Simulation summary

* Cd3HgS2Se2 (R3m): DFT (PBEsol) cell volume per atom 21.1 A^3/atom